First-principles data

lead metagermanate (Cmcm) by PBE+D3 => hole effective mass (harmonic mean over directions) 1.241 m_e
SbInSe$_{2}$Te (R3m) by PBE+D3(BJ) => length of lattice vector a 4.119 angstrom, unit-cell edge length c 28.04 angstrom, density 6.314 g/cm³, mean nearest-neighbor separation 2.854 angstrom
hexagonal nickel(II) sulfide by PBE+D2 (remark: doubtful) => ⟨v$_{F}$⟩ 3.367 10⁵ m/s
BiGaGeTe₄, 2D form, on the lattice of GeBiSbTe4 by GGA-PBEsol => mean nearest-neighbor separation 2.887 angstrom, out-of-plane distance between the outermost atoms 10.35 angstrom, average distance from the Ga site to its 6 nearest neighbors 2.886 angstrom
CoVNb$_{2}$O$_{8}$ (Cmm2) by PBE+U => total magnetic moment per atom 0.00 Bohr magnetons per atom
H$_{2}$SeO$_{4}$ (P2$_{1}$2$_{1}$2$_{1}$) by HSE06@PBE => calculated E$_{g}$ (direct) 5.727 eV
TaCu$_{2}$Al (P4mm) by GGA-PBEsol => heat of formation -0.13 eV/atom
Zn2Sn2P3As (C2) by GGA-PBEsol => shortest P–neighbor distance in the first coordination shell 2.357 angstrom, d$_{max}$ from P to its first coordination shell 2.529 angstrom
Ge$_{4}$S$_{2}$SeTe (Cm) by r²SCAN => CBM effective mass 0.24 m_e
In$_{4}$PAsSb$_{2}$ (P3m1) by PET-MAD-S 1.6 (machine-learned potential) => Hill-averaged shear modulus G$_{H}$ 23.83 GPa, E$_{Hill}$ 61.78 GPa, C$_{11}$ 82.51 GPa, C$_{12}$ 35.65 GPa, C$_{13}$ 29.47 GPa, C$_{33}$ 101.0 GPa
Nb$_{3}$MoN$_{4}$ (Pmm2), uniaxially strained by +4.5% along [010] by r²SCAN => N(E) within ~0.2 eV of E$_{F}$ 0.300 states/eV per atom, strain-induced change in total energy 44.90 meV per atom, axial stress under uniaxial loading (tensile positive) 29.54 GPa
LuZnTlC$_{2}$ (P$\bar{4}$m2) by GGA-PBE => heat of formation 0.77 eV/atom
manganese telluride (P6$_{3}$/mmc), P = 16 GPa by LDA (remark: doubtful) => calculated energy band gap 0.00 eV; vs measured: MnTe (NiAs type, P63/mmc) at ambient pressure: optical gap = 1.3 eV (bulk, p-d transition)
Ca2TiZrO6 (P4/mmm) by GGA-PBE => Hill-averaged shear modulus G$_{H}$ 91.36 GPa, E$_{Hill}$ 231.3 GPa, C$_{11}$ 283.2 GPa, C$_{12}$ 130.9 GPa, C$_{13}$ 83.17 GPa
Sr$_{2}$TiNbO$_{6}$ (P4/mmm), uniaxially strained by +1.2% along [001] by GGA-PBE => N(E) within ~0.2 eV of E$_{F}$ 0.192 states/eV per atom
NbTa3Si4 (Pmm2) by PET-OMAD-S (machine-learned potential) (remark: without LO-TO splitting) => highest Γ-point phonon frequency 408 1/cm